Simulation summary

A carbon–tin defect pair (CSi–SnSi) in low quartz (silica) (charge +1, spin 1/2, about C1 symmetry, nucleus: Sn with 4 O at 1.88 to 1.99 Å, part of the defect, 3.41 Å from the atom with the most spin) was studied in r2SCAN on HSE06 geometries, where its spin density integrated over the atom's Voronoi cell equals 0.000 electrons. Within r2SCAN-D4//ωB97X-D3(BJ), cleavage of the ReCl₂–O bond in gas-phase ReOCl₂ (remark: not checked against measurements) is found to have a ΔE_diss(0 K) of 6.78 eV. Within a collision-limit estimate on r2SCAN-D4//PBE0-D3(BJ), the gas-phase reaction Ge(acnac)2 → Ge(acnac) + acnac (acnac: 4-methylamino-3-penten-2-onato) (remark: not checked against measurements) is found to have a log10 of the upper-bound first-order rate constant (s⁻¹) in the high-pressure limit at 200 °C of -10.1, a log10 of the upper-bound first-order rate constant (s⁻¹) in the high-pressure limit at 300 °C of -4.7 and a log10 of the upper-bound first-order rate constant (s⁻¹) in the high-pressure limit at 400 °C of -0.8. Within harmonic transition-state theory on r2SCAN+rVV10//rev-vdW-DF2, *Co(CH₂CHCH) → *Co + *CH₂CHCH on Co(0001) (remark: the same calculation in rev-vdW-DF2 missed its lab check on barriers; the saddle has no imaginary mode on a rigid slab) is found to have a log10 of the forward rate coefficient in s⁻¹ at 200 °C of 9.9, a log10 of the forward rate coefficient in s⁻¹ at 300 °C of 10.4, a log10 of the forward rate coefficient in s⁻¹ at 400 °C of 10.8 and a log10 of the reverse rate constant in s⁻¹ at 300 °C, per site at unit coverages of 9.9.